Computed values

Li2Ga2TiGeO8 in R3
functional: r²SCAN
net magnetic moment μ: 0.00 Bohr magnetons per atom

WMn<sub>11</sub>P<sub>23</sub>N in P1
functional: r²SCAN
remark: the magnetic order is undecided
net magnetic moment μ: 0.05 Bohr magnetons per atom